an M-phase (P21/c) HfO$_{2}$ (100) film with 6 layers of metal ions and vacuum on both sides (2 NH$_{3}$(ads) per side per cell, cell area 27 Å²) was studied in r2SCAN+rVV10 (remark: not checked against measurements), where its interlayer relaxation between cation layers 1 and 2 relative to the bulk (numbered from the surface, averaged over both faces) equals -1.4 %, its interlayer relaxation between cation layers 2 and 3 relative to the bulk (numbered from the surface, averaged over both faces) equals 0.1 % and its interlayer relaxation between cation layers 3 and 4 relative to the bulk (numbered from the surface, averaged over both faces) equals -0.2 %.

Within RPBE at r2SCAN's lattice, a pair made of C incorporated on the Si sublattice and Hf incorporated on the Si sublattice (CSi–HfSi) in beta-Si$_{3}$N$_{4}$ [P6$_{3}$/m, No. 176] (charge -2, C1 symmetry, local vibrational mode: the 2nd highest of 2, mainly a stretch of N-C) is found to have a ν$_{harm}$ of 1224 1/cm.

gaseous Si2H5(NiPr2) (name: (diisopropylamino)disilane) was studied in ωB97M-V//ωB97X-D3(BJ), where its ionisation energy (vertical) equals 7.80 eV and its adiabatic ionization energy (AIE) equals 7.49 eV.

Within TASK on r2SCAN geometries, Ga-site-doped GaAs (F-43m) with 3.4×10²⁰ Zn atoms per cm³ (1.56% of that sublattice) (neutral dopants in a periodic supercell, undoped r2SCAN lattice parameters, without SOC) (remark: not checked against measurements) is found to have a Fermi level depth below the valence band maximum (undoped host, rigid-band approximation, same hole concentration) of 0.151 eV and a D(E$_{F}$) for rigid bands of the pure host at matched hole density of 3.5e+21 per eV per cm³.

Within PBEsol at r2SCAN's lattice, a pair made of Mg incorporated on the Zn sublattice and a H interstitial defect ($\mathrm{Mg_{Zn}}$–$\mathrm{H_{i}}$) in indium gallium zinc oxide InGaZnO$_{4}$ [P2/m, No. 10] (row-type Ga/Zn arrangement, net charge: +1, defect symmetry: C1) is found to have a H–O bond length at the defect of 0.991 Å and a H···O distance from the defect H atom to the nearest acceptor it points toward of 1.935 Å.

Within ωB97M-V//ωB97X-D3(BJ), the gas-phase ligand exchange MoF6 + SiH2Cl2 → MoHF5 + SiHCl2F (remark: not checked against measurements) is found to have an activation enthalpy ΔH‡ at 298 K for the singlet pathway from isolated reactants of 83.5 kJ mol⁻¹.

Within r2SCAN ΔSCF on r2SCAN+rVV10 geometries, a Si atom (in C2H6Si; bonded to 2 C, and to 3 Ru of the surface) of the adsorbed product of the step SiMe3* → SiMe2* + Me* (earlier: SiMe3(NMe2) dissociates at its bond to NMe2) on bare Ru(0001) (coverage 0.99 per nm²) (remark: its lab check passed, but had no case like this; the product may have lower forms) is found to have a Si 2p3/2 core-electron binding energy (CEBE) from E$_{F}$ on a scale anchored to one measured line of 99.09 eV.

A Zn atom (bonded to 4 O; 3.72 Å from the defect) at an O vacancy holding one H (charge -1; as H on metal; the missing O was bonded to 1 Ga and 3 Zn; nearest metals Ga at 1.7 Å, Zn at 2.0 Å, Zn at 2.7 Å, Zn at 3.1 Å and Zn at 3.2 Å) in amorphous In-Ga-Zn oxide (In:Ga:Zn = 1:3:6) was studied in DFT (r2SCAN) (remark: not checked against measurements; a learned potential made the glass; it may ionize in a larger cell; metals trap two of the electrons, and in HSE06 such forms are almost never as stable as charge +1; without the cell's charged background, about 0.2 eV higher per unit of positive charge; with the core hole its sign may differ), where its ΔE$_{B}$(Zn 1s, initial state) with respect to the pristine-film Zn average equals 0.43 eV and its initial-state ΔBE(Zn 1s) vs. the same atom without the defect equals 0.06 eV.

gaseous SbI2 (name: antimony diiodide) was studied in CCSD(T)//ωB97X-D3(BJ) (remark: not checked against measurements), where its ionisation energy (vertical) equals 7.67 eV and its adiabatic ionization energy (AIE) equals 7.75 eV.

Within r2SCAN+rVV10, a free-standing (210)-cut slab of Pbca TiO$_{2}$ (brookite) containing 2 layers of metal atoms (hkl relative to a 9.2 Å × 5.4 Å × 5.1 Å cell, unpassivated) (remark: not checked against measurements) is found to have a surface energy per unit area (mean of both faces) of 0.99 J m⁻² and an unsigned vacuum potential jump ΔV$_{vac}$ between opposite faces of 0.00 eV.

Within hybrid DFT (HSE06), Pb on Hf's site in HfZrO4 [P-1] (an ordered alloy) (remark: this charge state isn't settled) is found to have a d$_{NN}$(Pb–O) at q = +2 of 2.07 Å, a Pb off-site displacement, q = +2 of 0.15 Å, a d$_{NN}$(Pb–O) at q = 0 of 2.10 Å, a Pb off-site displacement, q = 0 of 0.04 Å, a d$_{NN}$(Pb–O) at q = -2 of 2.24 Å and a Pb off-site displacement, q = -2 of 0.11 Å.

a shorted metal-ferroelectric-metal structure of Pca2_1 Hf$_{0.5}$Zr$_{0.5}$O$_{2}$(111) with Ru(0001) as top and bottom electrodes (6 cation planes thick, ordered alloy, hcp Ru strained to fit the film, abrupt single-domain model, polarization counted from cubic fluorite, with 1/2 O added for each outermost cation at its top interface, polarized toward the top interface, at the interface that the polarization points away from) was studied in r2SCAN+rVV10 (remark: not checked against measurements), where its areal density of Hf(film)–Ru(electrode) contacts equals 15.5 per nm², its shortest distance from a film hafnium atom to an electrode ruthenium atom equals 3.01 Å and its average contact length d$_{avg}$ from hafnium in the film to ruthenium in the electrode equals 3.43 Å.

Within rev-vdW-DF2, the ALD surface step Al(N(CH$_{3}$)$_{2}$)(C$_{2}$H$_{5}$)* → Al(C$_{2}$H$_{5}$)* + N(CH$_{3}$)$_{2}$* on the Al/Sc-terminated Al$_{3}$Sc(111) slab (remark: this method puts whole depositions too far uphill) is found to have a reaction energy for separately adsorbed reactants and products of 0.38 eV.

Within LAK on r2SCAN geometries, ZnO:F (P6₃mc) with [F] = 8.8×10²⁰ cm⁻³ (2.08% of O sites) (neutral dopants in a periodic supercell, undoped r2SCAN lattice parameters, without SOC) (remark: the same calculation in HSE06 missed its lab check) is found to have a Fermi level position with respect to the valence band edge (E$_{F}$ − E$_{v}$) of 2.437 eV, an optical band gap widening of 1.091 eV, an optical effective mass of electrons m*$_{opt}$ of 0.442 m_0 and a bare plasma frequency ω$_{p}$ of 1.66 eV.

the gas-phase dissociative electron attachment e⁻ + c-C5F8 → C5F7 (SMILES F[C]1C(F)=C(F)C(F)(F)C1(F)F) + F⁻ (parent molecule: octafluorocyclopentene) was studied in B2GP-PLYP-D3(BJ)//ωB97X-D3(BJ) (remark: not checked against measurements), where its E$_{th}$ (thermochemical, 0 K) equals 1.13 eV.

Within PBEsol on HSE06 geometries, Ga incorporated on the Si sublattice (GaSi) in alpha-quartz SiO$_{2}$ (charge 0, spin 1/2, about C1 symmetry, nucleus: Ga with 4 O at 1.76 to 2.00 Å, part of the defect, 2.0 Å from the atom with the most spin) (remark: HSE06, which gave the structure, may spread the hole too far; the isotropic part lacks core polarization) is found to have an A$_{iso}$(⁶⁹Ga) of -54.8 MHz and a dipolar hyperfine coupling T(⁶⁹Ga) (A∥ = A$_{iso}$ + 2T) of -1.70 MHz.